r²SCAN gives P replacing Mo at the (112)[1-10] STGB in C11b MoSi2 (substituting on the most open Mo site, one solute atom per 0.82 nm²) (remark: not checked against measurements; the solute relaxes over 1 Å off that site) a segregation energy from a substitutional site in bulk MoSi2 (negative if bound) of -2.63 eV.